Relaxed structures from a DFT study of an ordered monolayer of the thiol C2H6S (R-SH → RS* + ½ H2, R = ethyl) on bare Al(111)

They can include metastable forms, forms that only their symmetry keeps from distorting, and reference structures, such as a clean host or a free molecule. Many lattices were held, and may come from another functional. Learned potentials proposed many of the starting structures, and made any amorphous part.

A slab (12 Al, 2 C, 5 H and 1 S atoms), relaxed in rev-vdW-DF2 with the first 6 atoms held:
20
Lattice="-4.2304 -2.4424 0 0 -4.8848 0 0 0 30" pbc="T T F"
Al -2.82 -3.257 1
Al 0 -3.257 1
Al -1.41 -0.814 1
Al -1.41 -4.071 3.303
Al -2.82 -1.628 3.303
Al 0 -1.628 3.303
Al -2.81 -4.919 5.673
Al -1.375 -2.433 5.674
Al -0.027 -4.869 5.865
Al -2.697 -3.326 7.911
Al -4.085 -5.741 8.277
Al -1.293 -0.914 8.282
S -0.792 -4.404 10.238
H -2.964 -3.102 10.844
C -3.755 -2.6 11.421
H -3.315 -6.593 11.896
H -0.606 -1.97 11.941
C -0.147 -1.101 12.44
H -0.924 -0.595 13.036
H -3.602 -3.914 13.133

A slab (12 Al, 2 C, 5 H and 1 S atoms), relaxed in rev-vdW-DF2 with the first 6 atoms held:
20
Lattice="-4.2304 -2.4424 0 0 -4.8848 0 0 0 30" pbc="T T F"
Al -2.82 -3.257 1
Al 0 -3.257 1
Al -1.41 -0.814 1
Al -1.41 -4.071 3.303
Al -2.82 -1.628 3.303
Al 0 -1.628 3.303
Al -2.801 -4.844 5.652
Al -0.019 -0.026 5.655
Al -1.462 -2.404 6.014
Al -3.922 -5.866 7.907
Al -2.555 -3.44 8.399
Al -1.1 -0.937 8.397
S -1.558 -2.337 10.35
H -3.584 -5.976 10.842
C -2.779 -6.402 11.458
H -2.241 -5.565 11.934
H -3.865 -3.323 11.991
C -3.334 -2.493 12.485
H -4.047 -6.858 13.148
H -2.533 -2.919 13.11

A slab (12 Al, 2 C, 5 H and 1 S atoms), relaxed in rev-vdW-DF2 with the first 6 atoms held:
20
Lattice="-4.2304 -2.4424 0 0 -4.8848 0 0 0 30" pbc="T T F"
Al -2.82 -3.257 1
Al 0 -3.257 1
Al -1.41 -0.814 1
Al -1.41 -4.071 3.303
Al -2.82 -1.628 3.303
Al 0 -1.628 3.303
Al -2.867 -4.909 5.632
Al -4.192 -2.467 5.633
Al -1.415 -2.522 6.055
Al -1.417 -5.235 7.88
Al -4.194 -5.245 8.423
Al -2.876 -2.797 8.426
S -1.411 -2.577 10.38
H -2.212 -4.808 10.882
H -0.483 -4.632 11.256
C -1.468 -4.146 11.351
C -1.823 -3.868 12.805
H -2.814 -3.393 12.888
H -1.082 -3.204 13.28
H -1.85 -4.816 13.37

A slab (28 Al, 4 C, 10 H and 2 S atoms), relaxed in rev-vdW-DF2 with the first 14 atoms held:
44
Lattice="-9.8709 -2.4424 0 0 -4.8848 0 0 0 30" pbc="T T F"
Al -7.051 -5.699 1
Al -4.23 -5.699 1
Al -8.461 -3.257 1
Al -5.641 -3.257 1
Al -2.82 -3.257 1
Al 0 -3.257 1
Al -1.41 -0.814 1
Al -8.461 -6.513 3.303
Al -7.051 -4.071 3.303
Al -4.23 -4.071 3.303
Al -1.41 -4.071 3.303
Al -5.641 -1.628 3.303
Al -2.82 -1.628 3.303
Al 0 -1.628 3.303
Al -2.871 -4.871 5.622
Al -0.021 -4.862 5.581
Al -1.433 -2.458 5.601
Al -7.039 -2.421 5.599
Al -8.48 -4.926 5.66
Al -5.646 -4.902 5.654
Al -4.191 -2.416 5.829
Al -8.485 -3.256 7.785
Al -1.415 -0.78 7.869
Al -5.72 -3.32 7.988
Al -0.073 -3.222 8.115
Al -7.091 -5.716 8.222
Al -2.87 -3.32 8.228
Al -4.318 -5.726 8.3
S -8.626 -6 10.113
S -3.242 -1.929 10.213
H -8.642 -3.656 10.739
H -5.24 -3.177 10.794
C -8.719 -4.594 11.308
C -4.478 -2.645 11.391
H -9.727 -4.639 11.752
H -6.629 -4.721 11.877
H -3.319 -4.418 11.883
H -4.969 -1.789 11.882
C -7.621 -4.7 12.355
C -3.795 -3.565 12.393
H -7.726 -5.612 12.963
H -7.655 -3.828 13.031
H -3.018 -3.027 12.959
H -4.531 -3.957 13.116

A slab (28 Al, 4 C, 10 H and 2 S atoms), relaxed in rev-vdW-DF2 with the first 14 atoms held:
44
Lattice="-5.6405 -4.8848 0 1.4101 -7.3272 0 0 0 30" pbc="T T F"
Al -4.23 -10.584 1
Al -2.82 -8.141 1
Al 0 -8.141 1
Al -4.23 -5.699 1
Al -1.41 -5.699 1
Al -2.82 -3.257 1
Al 0 -3.257 1
Al -4.23 -8.956 3.303
Al -1.41 -8.956 3.303
Al -2.82 -6.513 3.303
Al 0 -6.513 3.303
Al -4.23 -4.071 3.303
Al -1.41 -4.071 3.303
Al 0 -1.628 3.303
Al -2.828 -9.812 5.625
Al -1.399 -7.364 5.563
Al -4.226 -7.323 5.624
Al -2.819 -4.868 5.61
Al 0.031 -4.897 5.582
Al 1.36 -7.33 5.805
Al -1.435 -2.422 5.79
Al -1.31 -5.812 7.841
Al -2.683 -8.199 7.896
Al 0.141 -3.347 7.927
Al -4.117 -5.787 7.971
Al -2.739 -3.373 8.142
Al -4.116 -10.605 8.2
Al 0.171 -8.236 8.645
S -1.891 -2.623 10.262
S 1.12 -6.736 10.369
H -0.963 -5.476 10.539
H -2.062 -8.221 10.91
H -2.709 -9.865 11.152
C -1.827 -9.226 11.303
C -0.219 -5.833 11.274
H -4.853 -8.793 11.447
H -0.708 -6.577 11.921
C 0.339 -4.679 12.094
H -0.474 -4.198 12.662
H -4.541 -9.916 12.809
C -1.414 -9.187 12.767
H -0.479 -8.623 12.911
H -2.666 -2.877 13.159
H -2.203 -8.708 13.371

A slab (28 Al, 4 C, 10 H and 2 S atoms), relaxed in rev-vdW-DF2 with the first 14 atoms held:
44
Lattice="-9.8709 -2.4424 0 0 -4.8848 0 0 0 30" pbc="T T F"
Al -7.051 -5.699 1
Al -4.23 -5.699 1
Al -8.461 -3.257 1
Al -5.641 -3.257 1
Al -2.82 -3.257 1
Al 0 -3.257 1
Al -1.41 -0.814 1
Al -8.461 -6.513 3.303
Al -7.051 -4.071 3.303
Al -4.23 -4.071 3.303
Al -1.41 -4.071 3.303
Al -5.641 -1.628 3.303
Al -2.82 -1.628 3.303
Al 0 -1.628 3.303
Al -8.493 -4.86 5.622
Al -5.654 -4.904 5.589
Al -7.115 -2.466 5.613
Al -4.231 -2.46 5.599
Al -1.45 -2.44 5.625
Al -0.017 -0.036 5.633
Al -2.785 -4.869 5.773
Al -4.298 -5.796 7.934
Al -9.85 -5.686 7.886
Al -7.084 -5.735 7.904
Al -5.691 -3.313 7.894
Al -2.892 -3.267 8.188
Al -1.407 -0.841 8.22
Al -8.442 -3.278 8.509
S -2.42 -4.54 10.176
H -6.604 -4.955 10.56
H -0.239 -3.593 10.746
S -8.402 -3.328 10.789
H -1.584 -2.482 11.112
C -1.243 -3.526 11.196
H -6.005 -3.394 11.18
C -6.817 -4.136 11.27
C -1.232 -4.004 12.639
H -7.671 -5.479 12.745
H -0.873 -5.041 12.711
C -6.907 -4.689 12.687
H -5.936 -5.122 12.982
H -2.235 -3.943 13.09
H -0.549 -3.367 13.226
H -7.164 -3.899 13.409

A slab (16 Al, 2 C, 5 H and 1 S atoms), relaxed in rev-vdW-DF2 with the first 8 atoms held:
24
Lattice="2.8203 4.8848 0 -2.8203 4.8848 0 0 0 30" pbc="T T F"
Al 0 1.628 1
Al -1.41 4.071 1
Al 1.41 4.071 1
Al 0 6.513 1
Al 0 3.257 3.303
Al -1.41 5.699 3.303
Al 1.41 5.699 3.303
Al 0 8.141 3.303
Al 2.793 4.859 5.647
Al 1.377 7.319 5.647
Al 1.402 2.437 5.658
Al 0.018 4.896 5.773
Al 0.009 1.636 7.934
Al -1.502 4.018 7.956
Al 1.369 4.037 8.297
Al -0.059 6.495 8.295
S 0.895 5.398 10.272
H -1.248 4.319 10.686
H 0.525 2.573 11.171
C -0.372 4.546 11.322
C 0.205 3.286 11.95
H -0.684 5.282 12.081
H -0.558 2.781 12.567
H 1.074 3.52 12.586

A slab (16 Al, 2 C, 5 H and 1 S atoms), relaxed in rev-vdW-DF2 with the first 8 atoms held:
24
Lattice="-5.6405 0 0 0 -4.8848 0 0 0 30" pbc="T T F"
Al -2.82 -3.257 1
Al 0 -3.257 1
Al -4.23 -0.814 1
Al -1.41 -0.814 1
Al -4.23 -4.071 3.303
Al -1.41 -4.071 3.303
Al -2.82 -1.628 3.303
Al 0 -1.628 3.303
Al -4.222 -2.37 5.646
Al -1.413 -2.371 5.642
Al -2.819 -4.863 5.665
Al -5.639 -0.008 5.735
Al -5.635 -3.186 7.829
Al -2.813 -3.18 7.98
Al -4.194 -0.731 8.184
Al -1.417 -0.723 8.19
S -5.616 -1.022 10.142
H -5.123 -3.621 10.804
H -1.99 -3.823 10.998
C -5.584 -4.478 11.321
C -1.334 -4.134 11.829
H -4.913 -4.789 12.139
H -1.803 -0.11 12.334
H -1.279 -3.297 12.545

A slab (16 Al, 2 C, 5 H and 1 S atoms), relaxed in rev-vdW-DF2 with the first 8 atoms held:
24
Lattice="2.8203 4.8848 0 -2.8203 4.8848 0 0 0 30" pbc="T T F"
Al 0 1.628 1
Al -1.41 4.071 1
Al 1.41 4.071 1
Al 0 6.513 1
Al 0 3.257 3.303
Al -1.41 5.699 3.303
Al 1.41 5.699 3.303
Al 0 8.141 3.303
Al -2.793 4.854 5.648
Al -1.368 7.321 5.647
Al -1.398 2.438 5.66
Al -0.015 4.895 5.789
Al 0.019 1.616 7.907
Al 1.536 3.999 7.98
Al -1.346 4.028 8.318
Al 0.067 6.488 8.314
S -0.447 5.147 10.314
H 0.345 1.585 10.598
H -0.297 9.007 11.241
C -1.843 5.877 11.284
C -2.647 4.79 11.98
H -1.382 6.576 12
H -2.009 4.183 12.641
H 2.186 5.238 12.584
